a substitutional Al impurity (Ga or In site) at the In0.25Ga0.75N/GaN(0001) interface (2.85×10¹⁴ per cm²) was studied in HSE06, where its segregation energy (from the interior of GaN) equals -0.07 eV, its segregation energy (from the interior of In0.25Ga0.75N) equals 0.01 eV, its partition energy (inside In0.25Ga0.75N less inside GaN) equals -0.08 eV and its shift of the band offsets (In0.25Ga0.75N less GaN) equals 0.04 eV.

NiSi0.5Ge0.5(10-1) contact on Si0.5Ge0.5(111) with Sb at the Ge or Si site of the interface (0.94×10¹⁴ per cm²) was studied in r²SCAN (remark: a nearly equal site gives another shift; an idealized interface; this method failed its lab check), where its segregation energy (from the interior of Si0.5Ge0.5) equals -0.83 eV, its segregation energy (from the interior of NiSi0.5Ge0.5) equals -0.52 eV and its shift of the electron barrier (doped less clean) equals -0.02 eV.

boron replacing silicon at the interface of TiC(111) with 4H-SiC(0001) (3.05×10¹⁴ per cm²) was studied in r²SCAN (remark: the reference site may not be converged; a lone dopant may differ; an idealized interface; this method failed its lab check on Si and Ge), where its segregation energy (from the interior of 4H-SiC) equals -1.87 eV.

interfacial Mg_Ga in NiAl(001)/GaAs(001) (1.56×10¹⁴ per cm²) was studied in HSE06 (remark: the reference site may not be converged; a lone dopant may differ; an idealized interface; the same calculation in r2SCAN failed its lab check on Si and Ge), where its segregation energy (from the interior of GaAs) equals -1.11 eV.